Calculated properties

crystal  case  method  remark  electronic energy of the first transition state (Ge-O bond formation) relative to the separated reactants [kJ/mol]  electronic energy change from the separated reactants to transition state 3 (Ge-Si bond dissociation) [kJ/mol]
solution-phase oxidation by HO2⁻ of the Ge–Si linkage in GeH2F–SiH3 (a cluster mimicking SiGe, with water as solvent)  3 more waters included explicitly, 1 mol dm⁻³ etchant, oxidation proceeds stepwise  ωB97M-V/SMD//B3LYP-D4  this method missed its lab check; no saddle was found, so a constrained structure stands in for it  -29.7  -54.9